ZrHfO₄(001) surface in P2/c, 7.9 Å slab
functional: HSE06@PBE
ionization energy: 7.15 eV

Ge₂Si₃ in Cm
functional: DFT (PBE)
lattice constant a: 13.09 Å
lattice constant b: 3.955 Å
lattice constant c: 9.661 Å

FeCl3, Zr substituting for Fe in a sheet, 1 in 8
functional: HSE06 hybrid DFT
remark: doubtful
calculated widest gap near the Fermi level: 0.808 eV

ZrTiGe₂Si₂(100) surface in C2, 8.7 Å slab
functional: DFT (PBEsol)
density of states within about 0.2 eV of the Fermi level: 0.458 states/eV per atom